First-principles data

NiPd2Au (space group R-3m) by DFT-r2SCAN -> magnetic moment 0.38 Bohr magnetons per atom